Simulation summary

crystal	space group	measured	method	theoretical band gap E_g [eV]
ZrS2	R-3m	ZrS2 (phase not stated): band gap 1.68 eV (indirect)	PBE0	2.3